Computed values

1. TiGaMgN3 (No. 9): r2SCAN D_calc 4.22 g/cm³, energy relative to the most stable decomposition products 89 meV per atom, cohesive energy 5.11 eV/atom
2. arsenic trisulfide (No. 166): r2SCAN+rVV10 D_calc 4.01 g/cm³, energy relative to the most stable decomposition products 100 meV per atom, cohesive energy 3.14 eV/atom; vs expt.: As2S3 (phase not stated): density 3.43 g/cm³ (printed as specific gravity), cohesive energy 3.32 eV per atom (heats of formation)